DFT results

Within r2SCAN+rVV10 on rev-vdW-DF2 geometries, an ordered monolayer of the phosphonic acid C8H19O3P (R-PO(OH)2 → RPO3H* + ½ H2, R = octyl) on (111) face of bare platinum (remark: this kind of calculation missed its lab check; at one density or more, includes a rearrangement of the surface) is found to have a surface density that minimises the energy per adsorbed molecule (3.75, 4.28 and 5 compared) of 3.75 molecules/nm².

Within rev-vdW-DF2, an ordered monolayer of the carboxylic acid C12H22O2 (R-COOH → RCOO* + H*, R = undec-10-enyl, H* on a surface anion) on bare GaN(10-10) (remark: this kind of calculation missed its lab check) is found to have a surface density that minimises the energy per adsorbed molecule (2.43, 3.04 and 4.06 compared) of 3.04 molecules/nm².

Within optB88-vdW on rev-vdW-DF2 geometries, an ordered monolayer of C6H6O (R-OH → RO* + H*, R = phenyl, H* on a surface anion) on bare RuO2(110) surface (remark: this kind of calculation missed its lab check; r2SCAN+rVV10's magnetism here may be an artefact; at one density or more, without spin, though the layer may be magnetic) is found to have a surface density that minimises the energy per adsorbed molecule (2.55, 3.4 and 5.1 compared) of 2.55 molecules/nm².

An ordered monolayer of the carboxylic acid C12H25NO2 (R-COOH → RCOO* + ½ H2, R = 11-aminoundecyl) on (0001) face of bare cobalt was studied in r2SCAN+rVV10 on rev-vdW-DF2 geometries (remark: this kind of calculation missed its lab check), where its surface density that minimises the energy per adsorbed molecule (3.81, 4.76 and 5.44 compared) equals 4.76 molecules/nm².